{"formula": "Al3Ga2ZnTa6", "sg": "C2", "xc": "DFT (r2SCAN)", "mean nearest-neighbour (NN) distance of zinc for a coordination number of 11 [angstrom]": 2.782, "mean nearest-neighbour (NN) distance of gallium for a coordination number of 11 [angstrom]": 2.794}